Computed values

Compound & Space group & Theory & Density [g/cm3] & Cohesive energy (E$_{coh}$) [eV atom⁻¹] \\
\hline
LaOsO$_{4}$ & C2/c & r²SCAN & 8.49 & 6.11 \\